Simulation summary

With r²SCAN+D3(BJ), we obtain for PtZrAs2Cl2 [P2/m, no. 10] (remark: doubtful) a mean density of states in a window of roughly ±0.2 eV centred on EF of 0.300 states/eV per atom. Calculations on FeMnSi [P63/mmc, no. 194] with r²SCAN yield a mean density of states in a window of roughly ±0.2 eV centred on EF of 0.933 states/eV per atom, a spin polarisation near the Fermi level of -48.31 % and a maximum site-projected spin moment of 2.654 Bohr magnetons.